Computed values

According to r2SCAN+SOC, C$_7$H$_{10}$F$_6$O$_3$ [#4] has a valence spin splitting of 0.00 meV and a conduction spin splitting of 0.00 meV. According to r2SCAN+SOC, C16H21NO2 [P21] has a r2SCAN gap with the coupling of 3.82 eV. At the DFT-r2SCAN level, Li2TaNbOs2Si2 [P-4m2] shows a distance to the next valence band of 0.01 eV. At the DFT-r2SCAN level, BiY$_6$O$_{12}$ [#148] shows a mean Bader charge (Y) of 2.24 e, a mean Bader charge (Bi) of 2.61 e and a mean Bader charge (O) of -1.34 e.